Simulation summary

With r²SCAN with independent particles and r²SCANh's gap, we obtain for kesterite ZnAg2SiSe4 (gap: own, wavelength: 589, thickness: 500) a variation of the optical absorption onset with polarisation of 0.18 eV, an α(589 nm) of 0.67 per μm, a maximum theoretical power conversion efficiency (PCE) of a solar absorber layer 500 nm thick of 18.7 % and an ε∞ (IPA) of 6.60.

With r²SCAN with independent particles and HSE06's gap, we obtain for GaZn2CuTe4 in I-42m a variation of the optical absorption onset with polarisation of 0.05 eV, an ε∞ (IPA) of 8.37, a maximum theoretical power conversion efficiency (PCE) of a solar absorber layer 500 nm thick of 21.4 % and an α(589 nm) of 2.33 per μm.

Calculations on Al2Sr3O6 in I4/mmm (gap: HSE06, wavelength: 589, thickness: 500) with r²SCAN with independent particles and HSE06's gap yield a variation of the optical absorption onset with polarisation of 0.69 eV, an α(589 nm) of 0.00 per μm, a maximum theoretical power conversion efficiency (PCE) of a solar absorber layer 500 nm thick of 0.0 %, an ε∞ (IPA) of 3.24 and a constringence of 47.2.

With r²SCAN+U with independent particles and r²SCAN+U's gap, we obtain for LaCu3Cr4O12 in Im-3 a variation of the optical absorption onset with polarisation of 0.00 eV, an ε∞ (IPA) of 14.20, an α(589 nm) of 8.01 per μm and a maximum theoretical power conversion efficiency (PCE) of a solar absorber layer 30 nm thick of 10.1 %.

Calculations on hexagonal TiZnO3 (gap: HSE06, wavelength: 589, thickness: 500) with r²SCAN with independent particles and HSE06's gap yield a variation of the optical absorption onset with polarisation of 0.10 eV, an α(589 nm) of 0.00 per μm, a maximum theoretical power conversion efficiency (PCE) of a solar absorber layer 500 nm thick of 0.0 %, an ε∞ (IPA) of 4.81 and a constringence of 26.5.

Calculations on InSb3S6 in Cmc2_1 with r²SCAN+rVV10 with independent particles and HSE06's gap yield a variation of the optical absorption onset with polarisation of 0.17 eV, an ε∞ (IPA) of 9.06, a maximum theoretical power conversion efficiency (PCE) of a solar absorber layer 500 nm thick of 20.9 % and an α(589 nm) of 1.85 per μm.

With r²SCAN with independent particles and HSE06's gap, we obtain for In2TeS in P3m1 a variation of the optical absorption onset with polarisation of 0.00 eV, an ε∞ (IPA) of 7.14, a maximum theoretical power conversion efficiency (PCE) of a solar absorber layer 500 nm thick of 10.5 % and an α(589 nm) of 6.38 per μm.

With r²SCAN with independent particles and HSE06's gap, we obtain for Nd3NSe3 in Pnma a variation of the optical absorption onset with polarisation of 0.21 eV, an ε∞ (IPA) of 7.19, a maximum theoretical power conversion efficiency (PCE) of a solar absorber layer 500 nm thick of 15.0 % and an α(589 nm) of 0.45 per μm.

With r²SCAN with independent particles and HSE06's gap, we obtain for InLiTe2 in I-42d a variation of the optical absorption onset with polarisation of 0.05 eV, an ε∞ (IPA) of 6.64, a maximum theoretical power conversion efficiency (PCE) of a solar absorber layer 500 nm thick of 11.8 % and an α(589 nm) of 0.00 per μm.

Calculations on Bi3AsTe6 in R3m with r²SCAN with independent particles and HSE06's gap yield a variation of the optical absorption onset with polarisation of 0.00 eV, an ε∞ (IPA) of 24.41, a maximum theoretical power conversion efficiency (PCE) of a solar absorber layer 500 nm thick of 23.1 % and an α(589 nm) of 72.47 per μm.

With r²SCAN with independent particles and HSE06's gap, we obtain for GaGeO3 in P-31m (gap: HSE06, wavelength: 220, thickness: 500) a variation of the optical absorption onset with polarisation of 0.84 eV, an α(220 nm) of 17.33 per μm, a maximum theoretical power conversion efficiency (PCE) of a solar absorber layer 500 nm thick of 0.0 %, an ε∞ (IPA) of 3.49 and a constringence of 32.5.

Calculations on pyrochlore Pt2Lu2O7 (gap: own, wavelength: 295, thickness: 500) with r²SCAN with independent particles and r²SCANh's gap yield a variation of the optical absorption onset with polarisation of 0.00 eV, an α(295 nm) of 7.51 per μm, a maximum theoretical power conversion efficiency (PCE) of a solar absorber layer 500 nm thick of 1.1 %, an ε∞ (IPA) of 5.87 and a constringence of 17.8.

With r²SCAN with independent particles and r²SCAN's gap, we obtain for TiSr3O5 in I4/mcm (gap: own, wavelength: 589, thickness: 500) a variation of the optical absorption onset with polarisation of 0.11 eV, an α(589 nm) of 0.00 per μm, a maximum theoretical power conversion efficiency (PCE) of a solar absorber layer 500 nm thick of 0.4 %, an ε∞ (IPA) of 3.89 and a constringence of 24.6.

With r²SCAN with independent particles and r²SCANh's gap, we obtain for Sn2Mg2AsP3 in C2 (gap: own, wavelength: 1550, thickness: 500) a variation of the optical absorption onset with polarisation of 0.11 eV, an α(1550 nm) of 0.00 per μm, a maximum theoretical power conversion efficiency (PCE) of a solar absorber layer 500 nm thick of 18.7 % and an ε∞ (IPA) of 8.13.

Calculations on Bi3SbTe6 in P21/m with r²SCAN with independent particles and HSE06's gap yield a variation of the optical absorption onset with polarisation of 0.16 eV, an ε∞ (IPA) of 18.82, a maximum theoretical power conversion efficiency (PCE) of a solar absorber layer 500 nm thick of 26.7 % and an α(589 nm) of 46.15 per μm.

With r²SCAN+rVV10 with independent particles and HSE06's gap, we obtain for CuSbS3 in R-3 a variation of the optical absorption onset with polarisation of 0.66 eV, an ε∞ (IPA) of 10.64 and an α(589 nm) of 15.27 per μm.